First-principles data

Within r²SCAN+rVV10, Hf0.5Zr0.5O2 in the polar orthorhombic Pca2_1 phase (Hf16Zr16O64 SQS (one configuration), (101) film strained biaxially by 0%, collective polarization reversal, anions crossing the cation planes, Pbcm-mediated) is found to have a volume per cation site at the transition state of 32.97 Å^3 and a computed Eg (at the transition state) of 4.7 eV.